Computed values

At the SCAN level, ZrCu4Cd (F-43m) shows a DOS within ~0.2 eV of E_F of 0.189 states/eV per atom.